C4 Nb2 V1 W1 in Pmm2 / revPBE (remark: doubtful: it includes the strain energy of another functional's geometry) / formation energy -0.15 eV per atom
zinc-blende InP in F-43m / PBEsol (remark: doubtful) / total (electronic + ionic) dielectric constant 15.2; vs measured: static permittivity = 12.4 (zincblende, 298 K)
ordered GaTe<sub>0.5</sub>Se<sub>0.5</sub> in R3m, external pressure of 2 GPa / PBE+D3(BJ) (remark: without LO-TO splitting) / highest Γ-point phonon frequency 298 cm-1
Ca3 La1 Si8 in P-4m2 / optB88-vdW / mean atomic volume 21.4 Å3/atom
Mn1 Se1 Te1 in P2<sub>1</sub>/c / PET-OMat-S (machine-learned potential) / formation energy -0.22 eV per atom
Co2 Mo1 in Fd-3m / MACE-MPA-0 (machine-learned potential) / VRH shear modulus G 91.62 GPa / aggregate Young's modulus Y (VRH) 237.8 GPa / elastic constant C<sub>11</sub> 311.7 GPa / elastic constant C<sub>12</sub> 138.3 GPa / elastic constant C<sub>44</sub> 95.07 GPa / ν<sub>VRH</sub> 0.298
Mo4 S4 Se1 Te3 in Pm / r2SCAN+D3(BJ) (remark: doubtful) / CBM effective mass 0.71 m_e
DyNiIn3 in Pm-3m / PBE / formation energy -0.30 eV per atom
Ag3 Au7 Bi3 Sn2 in P3m1 / PBE / unit-cell edge length a 4.641 Å / length of lattice vector c 19.14 Å / ρ 11.94 g/cc / average distance from each atom to its closest neighbor 2.869 Å / smallest first-neighbour distance of tin 2.847 Å / maximum first-shell Sn–neighbour separation r<sub>max</sub> 3.336 Å
Mg2 O4 V1 in I4<sub>1</sub>/amd / PBE+U / unit-cell edge length a 6.038 Å / length of lattice vector c 8.226 Å
Ba2 Ca1 O6 Te1 in I4/m / PET-OMAD-S (machine-learned potential) (remark: doubtful: the cell is unstable against strain in DFT) / elastic constant C<sub>44</sub> 25.28 GPa / ν<sub>VRH</sub> 0.317 / aggregate compressional wave velocity V<sub>P</sub> 5.347 km s⁻¹ / transverse acoustic velocity v<sub>T</sub> in polycrystalline form 2.765 km s⁻¹ / Debye temperature from elastic constants 373.4 K
HfWN2 in P-6m2, on the lattice of VWN2 / SCAN / average DOS within approximately ±0.2 eV of the Fermi level 0.189 states/eV per atom / average electron speed at the Fermi level 3.178 10⁵ m/s